Calculated properties

crystal & symmetry & method & mixing enthalpy with respect to I4/m Pt$_4$Au and I4/m Pt$_4$Ni [meV per atom] & Voigt-Reuss-Hill Poisson ratio ν$_{VRH}$ & longitudinal acoustic velocity (polycrystalline average) [km s⁻¹] & transverse elastic wave velocity in the polycrystal [km s⁻¹] & Debye temperature (elastic) [K] \\
\hline
Pt8NiAu & P4/m & DFT (PBEsol) & 1.680 & 0.385 & 4.157 & 1.798 & 246.2 \\